crystal & space group & theory & colour parameter L* & CIELAB red-green coordinate a* & CIELAB yellow-blue coordinate b* & CIELAB chroma \\
\hline
orthorhombic CaPd$_{3}$In$_{5}$ & Cmcm & DFT (r2SCAN) & 81 & 1 & 4 & 4 \\